Calculations on Ba2InAs2F (P42/mcm) (elements: metals) with r²SCAN+rVV10 (remark: another defect is cheaper) yield an energy of the cheapest swap of two unlike atoms of 3.33 eV.
With r²SCAN+rVV10, we obtain for BeAl2SbAsTe (P3m1, no. 156) a volume of 24.8 Å³ per atom.
Calculations on Ba3HfTi2N6 (Cmce, no. 64) with r2SCAN meta-GGA yield a volume of 18.6 Å³ per atom.
With r2SCAN meta-GGA, we obtain for the (001) surface of RhSnBr5 (P21) a surface energy of 0.03 J/m².
With r2SCAN meta-GGA, we obtain for Ta14N14H (P-6) a calculated band gap of 0.00 eV.
Calculations on CrTaO4 (I4_1md, no. 109) with r²SCAN+U yield a density of 7.54 g/cm³ and an energy above competing phases of -21 meV/atom.
Calculations on Li2HfVO4 (I-4m2, no. 119) with r²SCAN+U yield a largest atomic moment of 2.10 μB, a magnetisation of 0.00 T and a lead of parallel spins over the best other order of -110 meV per magnetic atom.
With r2SCAN meta-GGA, we obtain for Sr4AgTe5 (P3m1, no. 156) a volume of 36.6 Å³ per atom.